{"compound": "SC16 BrCu", "system": "ion: Cu, by: vacancy", "method": "the learned potential PET-MAD (on structures that it relaxed and DFT didn't)", "migration barrier for Cu by vacancies, by a learned potential [eV]": 0.14, "migration barrier for Cu by vacancies in all three directions, by a learned potential [eV]": 0.14}